Calculated properties

Crystal & Symmetry & Functional & Bulk modulus [GPa] \\
\hline
HfWNb2O8 (hafnium tungsten niobium oxide) & No. 35 & PET-OMat-S (machine-learned potential) & 203 \\